{"formula": "Ag2Hg", "sg": "P6/mmm", "xc": "PBE+D3(BJ)", "remark": "without LO-TO splitting", "highest optical phonon frequency at Γ [cm-1]": 157}